Crystal & Symmetry & Case & Theory & Remark & Result \\
\hline
GdScO3 & Pnma, #62 & under uniaxial strain of +3% in the [100] direction, other dimensions fixed & rigid-ion Morse (force field) & - & energy relative to the unstrained structure 10.35 meV atom⁻¹; σ (uniaxial, tension positive) 8.421 GPa \\
ZrO2 & P42/nmc, #137 & uniaxial strain ε = +2% along [001] & PET-MAD-S 1.6+D3(BJ) (machine-learned potential) & - & energy relative to the unstrained structure 3.864 meV atom⁻¹; σ (uniaxial, tension positive) 5.370 GPa \\
ScAuO2 & R-3m & +3% biaxial strain in the (0001) plane, other dimensions held & MACE-MPA-0+D3(BJ) (machine-learned potential) & - & energy relative to the unstrained structure 18.72 meV atom⁻¹; mean in-plane stress (negative in compression) 6.866 GPa \\
In2Ga2BAs5 & I-4m2, #119 & uniaxial strain ε = +3% along [110] & DFT (r2SCAN) & - & energy relative to the unstrained structure 4.949 meV atom⁻¹; σ (uniaxial, tension positive) 2.359 GPa \\
GeSiC & Imm2, #44 & uniaxial strain ε = -3% along [100] & HSE12 & - & energy relative to the unstrained structure 12.55 meV atom⁻¹; σ (uniaxial, tension positive) -9.232 GPa \\
Sc2SiTe & R-3m, #166 & +2% (10-10) biaxial strain & PET-OMat-S (machine-learned potential) & - & energy relative to the unstrained structure 6.632 meV atom⁻¹; mean in-plane stress (negative in compression) 2.248 GPa \\
Ta5Pt & C2/m, #12 & -0.75% (100) biaxial strain & EAM (force field) & - & energy relative to the unstrained structure 1.187 meV atom⁻¹; mean in-plane stress (negative in compression) -1.414 GPa \\
MnAl5 & P-62m, #189 & +1.5% (0001) biaxial strain & vdW-DF3-opt1 & doubtful & energy relative to the unstrained structure 5.148 meV atom⁻¹ \\
ordered InAs0.75Sb0.25 & R3m, #160 & -1.5% (0001) biaxial strain, out-of-plane dimension fixed & PET-OMAD-S (machine-learned potential) & - & energy relative to the unstrained structure 5.153 meV atom⁻¹; mean in-plane stress (negative in compression) -1.910 GPa \\
NaLiCuPS4 & I-4, #82 & +1.6% (001) biaxial strain & DFT (r2SCAN) & - & energy relative to the unstrained structure 1.229 meV atom⁻¹; mean in-plane stress (negative in compression) 0.623 GPa \\
chalcopyrite ZnGeSb2 & - & +3% (001) biaxial strain & DFT (r2SCAN) & - & energy relative to the unstrained structure 12.39 meV atom⁻¹; mean in-plane stress (negative in compression) 2.233 GPa \\
Ga3NAs2 & I-4m2, #119 & +0.5% (001) biaxial strain & DFT (r2SCAN) & - & energy relative to the unstrained structure 0.458 meV atom⁻¹; mean in-plane stress (negative in compression) 0.787 GPa \\
GaAl5P5As & Cm, #8 & -2% (001) biaxial strain & PET-OMAD-S (machine-learned potential) & - & energy relative to the unstrained structure 8.496 meV atom⁻¹; mean in-plane stress (negative in compression) -3.320 GPa \\
B19 MoIr & Pmma & -2% uniaxial strain along [001] & r2SCAN+SOC & doubtful & energy relative to the unstrained structure 9.549 meV atom⁻¹ \\
chalcopyrite CuAlSe2 & I-42d, #122 & +1% (100) biaxial strain & SevenNet-0 (machine-learned potential) & - & energy relative to the unstrained structure 0.923 meV atom⁻¹; mean in-plane stress (negative in compression) 0.661 GPa \\
Cr3Si-type V3Pt & - & under uniaxial strain of +1.5% in the [110] direction, other dimensions fixed & MEAM (force field) & - & energy relative to the unstrained structure 2.760 meV atom⁻¹; σ (uniaxial, tension positive) 4.140 GPa \\